According to RPBE//r²SCAN+rVV10, a neutral O atom on As's site in clean GaAs(110) surface (surface supercell of 1.35 nm²) (remark: r2SCAN+rVV10 missed its lab check; includes a rearrangement of the surface; the dopant has lost some of that site's bonds) has a segregation energy from the sixth atomic layer to the second atomic layer (negative if favourable) of -0.29 eV.
At the RPBE//r²SCAN+rVV10 level, a neutral Ga atom on Al's site in AlN(000-1) with adsorbed H (0.75 ML H coverage, 1.00 nm² surface cell) (remark: r2SCAN+rVV10 missed its lab check) shows a segregation energy from the sixth atomic layer to the second atomic layer (negative if favourable) of -0.08 eV and a segregation energy from the sixth atomic layer to the fourth atomic layer (negative if favourable) of -0.01 eV.